DFT results

HfO2/SiO2 bilayer on (001)-oriented Si0.5Ge0.5 epitaxially strained to the Si lattice, added Cl atom (bonded to 1 Si at 2.07 Å; 0.4 Å into the amorphous SiO2 from the Si0.5Ge0.5/SiO2 interface at the channel's upper face) at a Si dangling bond (backed by one Ge, one O and one Si) with added Cl (charge 0; 0.2 Å into the Si0.5Ge0.5 from the Si0.5Ge0.5/SiO2 interface at the channel's upper face) in a stack by HSE (remark: one small model of the interface; the alloy is an ordered stand-in) → intrinsic-atomic-orbital (IAO) charge of Cl (ground state) -0.28 e
interphase-boundary diffusion of H along the coincidence-matched Cu(111)/Ti(0001) interface, coincidence lattice with 4:3 surface cells, θ = 30°, ε(Ti) = -0.6%, -0.6% by GGA-PBEsol (remark: the same calculation in r2SCAN missed its lab check; an idealized interface; the defect probably lies lower away from the interface) → segregation energy from its most stable site in bulk Cu (negative if bound) -0.65 eV
Ir(111)/Pca2_1-Hf0.5Zr0.5O2(111)/Ir(111) junction in short circuit, 6 cation planes thick, ordered alloy, fcc Ir strained to fit the film, abrupt single-domain model, polarization counted from cubic fluorite, with 1/2 O removed for each outermost cation at its top interface by RPBE on r2SCAN+rVV10 geometries (remark: not checked against measurements; such voltages were far off in lab checks, mostly with the wrong sign) → built-in voltage (top electron barrier minus bottom, at zero displacement field) -0.16 V
t-phase HfO2 (space group P42/nmc) with 9.38 cation% La and 9.38 cation% V, zero stress, one Hf26La3V3O64 special quasirandom structure (SQS) by r2SCAN+rVV10 (remark: not checked against measurements; the tetragonal cell is distorted, and is tetragonal only on average) → shortest edge of the pseudocubic cell 5.105 Å, middle edge of the pseudocubic cell 5.133 Å, longest edge of the pseudocubic cell 5.207 Å
one adsorbed chromium atom at a step with a triangular microfacet (B type) on the (111) surface of gold by transition-state theory on r2SCAN+rVV10 (remark: this method missed its lab check on barriers; the prefactor is assumed, and may be tenfold off) → rate per path of descending the step by exchange (25 °C) 2.1e+10 s⁻¹, rate per path of descending the step by exchange (100 °C) 5.2e+10 s⁻¹
solid Al(C5Me5)2H, 8-formula-unit primitive cell of the Pbca molecular solid by rev-vdW-DF2 → density 1.089 g/cm³, shortest lattice constant 12.630 Å, middle lattice constant 14.900 Å, longest lattice constant 19.353 Å
P substituting for Si at the coincidence interface between O-terminated α-quartz SiO2(0001) and B20 CoSi(001), minimum-energy site, areal solute density 1/1.54 nm⁻², commensurate 8:7 surface cells, θ = 0°, ε(SiO2) = 2.9%, 1.8% by r²SCAN (remark: an idealized interface, with no sites tried inside the SiO2; the partner has distorted; r2SCAN probably overstates its magnetism; the host has moments that may be an artifact; the interface was relaxed in a higher electronic state) → shortest P-Co distance from the solute 2.21 Å, shortest P-Si distance from the solute 2.47 Å, shortest P-O distance from the solute 2.79 Å, Bader charge of the P solute -0.35 e, Voronoi volume of the P solute 14.5 Å³
dissociation of Al(CH3)3* into Al(CH3)2* and CH3* on the Al-terminated Al3Ti(110) slab precovered by CH3CH(CH3)O at 3.6 per nm², surface cell area 1.4 nm² by harmonic transition-state theory on RPBE//rev-vdW-DF2 (remark: the saddle has no imaginary mode on a rigid slab; the layer rearranges into a higher form than its reference, and a lower one may exist) → log10 of the reaction probability per collision from the gas (300 °C, if the layer doesn't block it) -26.1
bixbyite In2O3 (Ia-3), B on O's site, charge +5, B relaxed off the site, like an interstitial beside a vacancy, no free-carrier scattering, 1e20 defects/cm³ by r2SCAN + T-matrix and Boltzmann transport (remark: this method missed its lab check on dopants that give free carriers; the defect's scattering is probably a little low) → mean phonon-defect scattering rate (0.5 THz) 0.36 ns⁻¹, mean phonon-defect scattering rate (1 THz) 6.0 ns⁻¹, mean phonon-defect scattering rate (1.5 THz) 34 ns⁻¹, mean phonon-defect scattering rate (2 THz) 130 ns⁻¹, mean phonon-defect scattering rate (3 THz) 200 ns⁻¹, mean phonon-defect scattering rate (4 THz) 180 ns⁻¹
H_i in a-Sn-Zn-O (Sn:Zn = 1:1), structure 4, 155 atoms per cell by HISS + transition-state theory with r2SCAN prefactors (remark: a learned potential made the glass; the activation energy is too high, to judge by measurements on In-Ga-Zn oxides) → log10 of the defect's diffusivity in cm²/s (charge +1, at 100 °C) -19.8, log10 of the defect's diffusivity in cm²/s (charge +1, at 200 °C) -15.8, log10 of the defect's diffusivity in cm²/s (charge +1, at 300 °C) -13.3, log10 of the defect's diffusivity in cm²/s (charge +1, at 400 °C) -11.6
a 5-layer stack of MoSe2 in AbA BcB CaC BcB AbA stacking, sites lettered from the bottom, anions in capitals by DFT-LDA (remark: not checked against measurements) → mean electrostatic potential at layer 2's atoms minus layer 1's (from the bottom) -53.8 mV, mean electrostatic potential at layer 3's atoms minus layer 2's (from the bottom) -64.8 mV, mean electrostatic potential at layer 4's atoms minus layer 3's (from the bottom) 64.8 mV, mean electrostatic potential at layer 5's atoms minus layer 4's (from the bottom) 53.8 mV
transition state in the aqueous cleavage of the Sc-O bond of Sc(OH)2(H2O)-OSi(OH)3 (a cluster model of a silicate of Sc) by acid hydrolysis with H3O⁺, 3 further explicit waters, etchant at 1 mol/L, hydrolysis; at this point: Sc-O breaks by B3LYP-D4/C-PCM → Sc-O distance (bond to the leaving group) 3.053 Å, magnitude of the imaginary frequency 89 cm-1
amorphous SiO2 with 4.1 OH/nm², band of the twist of CH2 bonded to two C (one mode per cell) at the reacting site after the step O-H* + O-Si(nPr)Cl2* → (O)2Si(nPr)Cl* + HCl (earlier: Si(nPr)Cl3 binds at O-H and loses Cl as HCl), cell area 1.5 nm² by GGA-PBEsol (remark: such values missed their lab check in r2SCAN+rVV10; one small patch, and a learned potential made the glass; the product may have lower forms) → harmonic wavenumber 1283 cm-1
amorphous mixed oxide of indium, gallium and zinc in the atomic proportions 1:3:6, In atom (neighbours O at 2.02, 2.11, 2.19 and 2.22 Å; H at 1.86 Å; nearest metal Zn at 2.85 Å; 1.86 Å from the defect) at an O vacancy holding one H (charge 0; as H on metal; the missing O was bonded to 1 In, 1 Ga and 1 Zn; nearest metals Ga at 2.1 Å, Zn at 2.2 Å, In at 2.2 Å, Zn at 3.3 Å and Zn at 3.5 Å) by LAK on r2SCAN geometries (remark: a learned potential made the glass; it may ionize in a larger cell; this form is never the stable one in HSE06) → net s spin on the atom (in its PAW sphere) 0.006 electrons, net p spin on the atom (in its PAW sphere) 0.008 electrons, net d spin on the atom (in its PAW sphere) 0.002 electrons
GaAs (gallium arsenide) (#216), N_As at the Ga core of the 30° Shockley partial dislocation, Burgers vector 1/6⟨112⟩, line along ⟨110⟩, glide plane (111), core structure: glide set, with its core atoms paired along the line, one defect per 16.0 Å of line by r²SCAN (remark: this method missed its lab check in Si) → binding energy to the dislocation (positive if they attract, charge 0) 0.44 eV
Al (aluminum) (#225), Ar interstitial, most stable site: Ar substituting for Al with the Al atom pushed out, Ar with 15 Al neighbours, Al atoms relaxed off their lattice sites, relative to gaseous Ar by RPBE on rescaled r2SCAN geometries (remark: not checked against measurements; the small cell strains the interstitial, raising its energy) → solution energy (without zero-point energy) 7.62 eV, solution energy (with zero-point energy from r2SCAN) 7.65 eV